Computed values

[DFT (r2SCAN)] La2MgIr4Ga3 (space group #115): ρλ along the worst axis = 23.7 ×10⁻¹⁶ Ω m²